Computed values

| Crystal | Functional | Remark | Log10 of the forward rate constant in s⁻¹ (200 °C) | Log10 of the forward rate constant in s⁻¹ (300 °C) | Log10 of the forward rate constant in s⁻¹ (400 °C) | Log10 of the backward rate constant in s⁻¹ (300 °C, per site at unit coverages) |
|---|---|---|---|---|---|---|
| SiBr(CH3)2(a) → Si(CH3)2(a) + Br(a) on the W(110) facet | harmonic transition-state theory on optB88-vdW//rev-vdW-DF2 | the same calculation in rev-vdW-DF2 missed its lab check on barriers | 11.4 | 11.5 | 11.6 | -11.8 |